Computed values

crystal, case, method, remark, energy relative to the wurtzite phase [meV per formula unit]
"Mg+Ge co-substituted rocksalt GaN (cation-site fractions: 8.33% Mg, 8.33% Ge)", "σ = 0, single SQS configuration, Ga40Mg4Ge4N48", r2SCAN meta-GGA, the same calculation in r2SCAN+rVV10 missed its lab check, 811.4
rock salt AlN with Y on 25% of the cation sites, "stress-free, one quasi-random Al36Y12N48 cell", DFT (PBEsol), the same calculation in r2SCAN+rVV10 missed its lab check, 95.5
zinc blende AlN with Sr on 12.5% of the cation sites and Ge on 12.5% of the cation sites, "stress-free, one quasi-random Al36Sr6Ge6N48 cell", r2SCAN+rVV10, not checked against measurements, 32.1
layered h-AlN (constrained flat) with 6.25 cat.% Mg and charge-compensating nitrogen vacancies (2.08% of N sites), "σ = 0, single SQS configuration, Al45Mg3N47", DFT-LDA, not checked against measurements, 121.4
"Li+B co-substituted rocksalt ZnO (cation-site fractions: 4.17% Li, 4.17% B)", "σ = 0, single SQS configuration, Zn44Li2B2O48", r2SCAN+rVV10, this method missed its lab check, 160.6
"Li+In co-substituted rocksalt ZnO (cation-site fractions: 25% Li, 25% In)", "σ = 0, single SQS configuration, Zn24Li12In12O48", r2SCAN meta-GGA, the same calculation in r2SCAN+rVV10 missed its lab check, -30.9
"Zn+Ge co-substituted rocksalt GaN (cation-site fractions: 16.7% Zn, 16.7% Ge)", "σ = 0, single SQS configuration, Ga32Zn8Ge8N48", r2SCAN+rVV10, this method missed its lab check, 803.3
zinc blende GaN with Be on 16.7% of the cation sites and Ge on 16.7% of the cation sites, "stress-free, one quasi-random Ga32Be8Ge8N48 cell", r2SCAN+rVV10, not checked against measurements, -12.3
"zb-AlN:Sr,Hf with Sr on 12.5% and Hf on 12.5% of cation sites", "σ = 0, single SQS configuration, Al36Sr6Hf6N48", DFT-LDA, not checked against measurements, 70.0
layered hexagonal Al0.67Sc0.33N (layers constrained to be planar) co-doped with 8.33% Ti on the cation sublattice and 8.33% C on the anion sublattice, "σ = 0, single SQS configuration, Al28Sc16Ti4C4N44", r2SCAN+rVV10, not checked against measurements, 59.9
"Ca/Zr co-substituted Al0.75Sc0.25N in the layered hexagonal phase, kept flat, with cation-site fractions of 8.33% and 8.33%, respectively", "σ = 0, single SQS configuration, Al28Sc12Zr4Ca4N48", HSE06 on r2SCAN+rVV10 geometries, not checked against measurements, 78.2
"layered hexagonal (held flat) AlN with Mg on 25% of the cation sites and Hf on 25% of the cation sites, with the dopants filling whole columns along c", "stress-free, Al24Mg12Hf12N48 cell", HSE06 on r2SCAN+rVV10 geometries, not checked against measurements, 54.0
zinc blende GaN with Li on 12.5% of the cation sites and Ti on 25% of the cation sites, "stress-free, one quasi-random Ga30Ti12Li6N48 cell", r2SCAN meta-GGA, not checked against measurements, 87.3
"zb-AlN:Be,Sn with Be on 16.7% and Sn on 16.7% of cation sites", "σ = 0, single SQS configuration, Al32Be8Sn8N48", r2SCAN+rVV10, not checked against measurements, 8.8
"zb-Al0.75Sc0.25N:Zn,Si with Zn on 4.17% and Si on 4.17% of cation sites", "σ = 0, single SQS configuration, Al32Sc12Si2Zn2N48", r2SCAN meta-GGA, not checked against measurements, 102.6
"zb-AlN:Sr,Zr with Sr on 12.5% and Zr on 12.5% of cation sites", "σ = 0, single SQS configuration, Al36Sr6Zr6N48", DFT-LDA, not checked against measurements, 71.8